Task: estimate the r2SCAN+rVV10 result for rhombohedral cobalt iron selenide CoFeSe3 [R3c].
Answer: maximum atomic magnetic moment μ_max 1.62 Bohr magnetons, magnetization 0.02 T, unsigned degree of spin polarisation at EF 46 % and min(E_non-FM) − EFM -33 meV per magnetic atom

Q: What does r2SCAN+rVV10 give for monoclinic CrZrSe3F [C2/m]?
A: The calculated Eg^dir is 0.67 eV.

Q: What does DD-r2SCANH give for orthorhombic calcium titanium oxide [Pnma]?
A: The calculated E_gap is 4.32 eV.
In experiments on CaTiO3 (Pnma), the band gap is 3.6 eV (orthorhombic).

Q: What does r2SCAN meta-GGA give for orthorhombic Sr9La6Al6Re4O35 [Immm]?
A: The volume is 12.6 Å3/atom.